Calculated properties

| compound | space group | case | method | mean density of states in a window of roughly ±0.2 eV centred on E_F [states/eV per atom] |
|---|---|---|---|---|
| WReSe4 (tungsten rhenium selenide) | Pmmn | free-standing 2D crystal, 3-layer slab | mTASK | 0.404 |